{"compound": "ScMo2In4", "space_group": "I4/mmm", "method": "MACE-MPA-0 (machine-learned potential)", "Voigt–Reuss–Hill shear modulus [GPa]": 39.10, "modulus of elasticity (Hill average) [GPa]": 105.2, "second-order elastic constant C11 [GPa]": 140.0, "second-order elastic constant C12 [GPa]": 110.0, "second-order elastic constant C13 [GPa]": 73.55, "second-order elastic constant C33 [GPa]": 232.0}
{"compound": "orthorhombic Cu2GeSe3", "system": "Sn atom occupying a Se lattice site (Sn_Se) (next to 2 Cu and 2 Ge), on 1 of 15 sublattice sites", "method": "r2SCAN", "substitution energy [eV]": 1.02}
{"compound": "MoPd2(0001) slab", "space_group": "R-3m", "system": "13.5 Å thick", "method": "PET-OMAD-S (machine-learned potential)", "specific surface energy [J/m2]": 1.12}
{"compound": "Cu2Al5", "space_group": "R-3m", "method": "OFR2", "average DOS within approximately ±0.4 eV of the Fermi level [states/eV per atom]": 0.345}